Simulation summary

Within PBE, Ni3S4 [Fd-3m] is found to have a cell parameter a of 9.457 Å. Experiment gives it a = 9.476 Å (spinel).

As_Se in ordered WS1.5Se0.5 [P3m1, No. 156] (1-in-4 replacement) was studied in rev-vdW-DF2, where its cell parameter a equals 3.204 Å, its c-axis lattice parameter equals 12.51 Å, its ⟨d_NN⟩ (dopant site, 3-fold coordination) equals 2.567 Å and its volume change per atom equals -0.353 %.

Within PBEsol, Zn_Tl in Li2MgTl [Fm-3m, No. 225] (25% Zn-doped) is found to have a cell parameter a of 6.612 Å, a ⟨d_NN⟩ (dopant site, 8-fold coordination) of 2.809 Å and a volume change per atom of -2.485 %.

Within PBE+D3(BJ), Sb_S (site 4 of 4) in WMoS2Te2 [Pm, No. 6] (12.5% Sb-doped) is found to have a cell parameter a of 6.241 Å, a unit cell dimension b of 3.217 Å, a c-axis lattice parameter of 13.04 Å, a ⟨d_NN⟩ (dopant site, 3-fold coordination) of 2.721 Å and a volume change per atom of 1.260 %.